DFT results

According to ωB97X-D3(BJ), gaseous BH2(tBu)⁺ (doublet, rearranged, cation of: (tert-butyl)borane) has a smallest B–H separation of 1.184 Å and a smallest B–C separation of 1.770 Å.